Simulation summary

When the etch step (*Ge)3GeH + CF2(g) → (*Ge)2GeH-CF2-*Ge (CF2 inserting into the Ge-Ge back bond) on Ge(111), with one H on each top Ge atom (1.25 nm² cell) is calculated with r2SCAN+rVV10, the Ge-C distance at the transition state (a bond that the reaction forms, shorter of two) is 1.99 Å, the Ge-C distance at the transition state (a bond that the reaction forms, longer of two) is 2.42 Å, the scissile Ge–Ge bond length in the transition-state geometry is 2.78 Å and the lower bound on the imaginary frequency of the transition state is 231 1/cm.